Simulation summary

We ran Stillinger-Weber (force field) on ordered CdS₀.₇₅Se₀.₂₅ (space group P3m1) and found that its elastic tensor component C44 is 36.02 GPa.

When BrC₂Sc₃ (space group P3̄m1) (lattice parameters set to Sc₃C₂Cl values) is calculated with PBEsol, the calculated lowest direct bandgap is 0.346 eV.

We ran PBE on ordered Ga₀.₅Al₀.₅Sb (space group R3m) (biaxial ε_∥ = +1%, (0001) plane) and found that its softest optical mode frequency at q = 0 (negative if unstable) is 45.79 cm^-1.

When cubic STO (space group Pm3̄m) (uniaxially strained by -2.4% along [110]) is calculated with PBEsol, the softest optical mode frequency at q = 0 (negative if unstable) is -110.5 cm^-1, the mean high-frequency relative permittivity is 6.348 and the n_avg (long-wavelength limit, mean over directions) is 2.519. Experiment gives unstrained SrTiO3 (Pm-3m) a refractive index of 2.409 (single crystal, at 589 nm, Verneuil boule). Experiment gives unstrained SrTiO3 (perovskite, Pm-3m) an electronic permittivity of 5.2.

We ran SevenNet-0 (machine-learned potential) on ordered InGa₀.₅Al₀.₅O₃ (space group R3) and found that its softest optical mode frequency at q = 0 (negative if unstable) is 128.8 cm^-1.

We ran PBEsol on ordered In₀.₅Al₀.₅Bi (space group R3m) (biaxial ε_∥ = -0.8%, (0001) plane) (remark: doubtful) and found that its DOS within ~0.2 eV of E_F is 0.046 states/eV per atom.

We ran PET-MAD-S 1.6 (machine-learned potential) on Na3Li3CdBr8 (space group C2/m) (-0.75% biaxial strain in the (100) plane) and found that its mean atomic volume is 24.9 Å3/atom.

We ran PBEsol on CaF2-type platinum dialuminide (+2% (001) biaxial strain, out-of-plane dimension fixed) and found that its DOS within ~0.2 eV of E_F is 0.406 states/eV per atom, its average v_F is 9.704 10⁵ m/s, its E(ε) − E(0) is 12.25 meV atom⁻¹ and its avg. in-plane stress (+ = tension) is 5.449 GPa.